1. RbAgTe (P63/mmc, hexagonal): r2SCAN+rVV10 E_f -0.75 eV atom⁻¹
2. Chevrel-phase NaMo6Se8: DFT-r2SCAN E_f -0.71 eV atom⁻¹
3. CaCo2Ni3 (Cmmm, orthorhombic): DFT-r2SCAN E_f -0.01 eV atom⁻¹
4. Sr4H7 (Pm, monoclinic): DFT-r2SCAN E_f -0.61 eV atom⁻¹
5. Hf2CS MAX phase (P63/mmc): DFT-r2SCAN E_f -1.49 eV atom⁻¹
6. Ca2AgZn3 (Cm, monoclinic): DFT-r2SCAN E_f -0.31 eV atom⁻¹
7. zinc-blende GeSi: r2SCAN+rVV10 E_f 0.01 eV atom⁻¹
8. SrCuTeF (P4/nmm): DFT-r2SCAN E_f -2.12 eV atom⁻¹